formula & symmetry & system & method & wavenumber of the lowest-lying optical phonon at the Brillouin zone centre (negative if imaginary) [cm^-1] \\
\hline
GaAlBP$_{3}$ & P3m1 & - & PBEsol & 81.06 \\
galena (PbS) & Fm-3m & +2% biaxial strain in the (111) plane & r2SCAN & -40.80 \\